Calculated properties

Ga3AlPt4Ge4 (P-43m); PET-OMat-S (machine-learned potential); shear modulus (Hill average): 21.02 GPa; Young's modulus (Hill average): 59.39 GPa; highest zone-centre vibration of the computed cell: 262.8 cm⁻¹; energy of mixing from PtGaGe and PtAlGe in the F-43m structure: -0.821 meV/atom; Poisson's ratio (Hill average): 0.412; longitudinal speed of sound in a polycrystal: 3.772 km/s
magnesium scandium selenide (I-42m); MACE-MPA-0+D3(BJ) (machine-learned potential); shear modulus (Hill average): 11.36 GPa; Young's modulus (Hill average): 30.43 GPa; elastic constant C11: 37.42 GPa; elastic constant C12: 26.02 GPa; elastic constant C13: 28.41 GPa; elastic constant C33: 47.73 GPa
ZnHgCd4S6 (P3m1); MACE-MPA-0 (machine-learned potential); shear modulus (Hill average): 16.04 GPa; Young's modulus (Hill average): 43.62 GPa; elastic constant C11: 72.01 GPa; elastic constant C12: 43.54 GPa; elastic constant C13: 35.75 GPa; elastic constant C33: 94.76 GPa
hexagonal GaInO3 (P63/mmc); LDA; shear modulus (Hill average): 80.79 GPa; Young's modulus (Hill average): 214.1 GPa; elastic constant C11: 303.4 GPa; elastic constant C12: 170.7 GPa; elastic constant C13: 146.1 GPa
Be6S5O (P31m); SevenNet-l3i5 (machine-learned potential); shear modulus (Hill average): 55.83 GPa; Young's modulus (Hill average): 141.6 GPa; highest zone-centre vibration of the computed cell: 642.9 cm⁻¹; energy of mixing from BeO and BeS in the P63mc structure: 91.56 meV/atom; Poisson's ratio (Hill average): 0.268; longitudinal speed of sound in a polycrystal: 8.530 km/s
Zr2PtIrSi2 (Pmn21); PET-OMAD-S (machine-learned potential); shear modulus (Hill average): 96.20 GPa; Young's modulus (Hill average): 246.1 GPa; Poisson's ratio (Hill average): 0.279; longitudinal speed of sound in a polycrystal: 5.368 km/s; transverse speed of sound in a polycrystal: 2.971 km/s; elastic Debye temperature: 391.9 K
SrBaAs2 (P-6m2); vdW-DF3-opt1; shear modulus (Hill average): 21.96 GPa; Young's modulus (Hill average): 55.75 GPa; elastic constant C11: 72.03 GPa; elastic constant C12: 37.04 GPa; elastic constant C13: 21.34 GPa; elastic constant C33: 63.38 GPa
gallium tantalate (F-43m); MACE-MPA-0 (machine-learned potential); shear modulus (Hill average): 16.62 GPa; Young's modulus (Hill average): 46.61 GPa; elastic constant C11: 93.62 GPa; elastic constant C12: 72.82 GPa; elastic constant C44: 22.74 GPa; Poisson's ratio (Hill average): 0.403